DFT results

ThMgN2 [No. 59]; RS-DDH; calculated band gap: 1.99 eV
SbAlO3 [No. 160]; r2SCAN+rVV10; volume: 11.3 Å³ per atom
SrTe [R3m]; DFT-r2SCAN; volume: 38.2 Å³ per atom
Sn2ZnHgSb4 [No. 82]; rVV10 (remark: doubtful: it includes the strain energy of another functional's geometry); formation energy: 0.03 eV per atom
HfTiSb [No. 139]; PET-MAD-S 1.6 (machine-learned potential); shear modulus (Hill average): 39.75 GPa; Young's modulus (Hill average): 104.6 GPa; elastic constant C11: 120.2 GPa; elastic constant C12: 75.44 GPa; elastic constant C13: 65.89 GPa; elastic constant C33: 221.6 GPa
GaNaS2 [No. 164]; vdW-DF-C09 (remark: without LO-TO splitting); highest zone-center phonon frequency: 312 cm⁻¹
BaLiAs [No. 187]; WC; calculated smallest direct gap: 0.521 eV
Pd2LaMgLi [No. 119]; PET-OMAD-S (machine-learned potential); lowest optical phonon at the zone centre (negative if imaginary): 77.11 cm⁻¹
BiSbSTe2 [No. 8], +2% strain applied along the [010] axis; r2SCAN+D3(BJ); lattice constant a: 20.15 Å; lattice constant b: 4.284 Å; lattice constant c: 7.263 Å; density: 6.608 g/cm³; mean distance to the nearest neighbour: 2.898 Å; shortest distance from Te to its first shell of neighbours: 2.919 Å
AuYBa2O6 [No. 225]; DFT (LDA); calculated smallest direct gap: 1.836 eV
CuAu-ordered GaInP2, -0.5% strain applied along the [001] axis; DD-r2SCANH; calculated band gap: 1.83 eV [lab value: unstrained Ga0.5In0.5P (alloy, F-43m): band gap = 1.85 eV (direct)]
NaK2H2F [No. 8], under biaxial strain of +2.4% in the (001) plane; PET-MAD-S 1.6 (machine-learned potential); energy relative to the unstrained cell: 2.983 meV/atom; mean in-plane stress, positive in tension: 1.043 GPa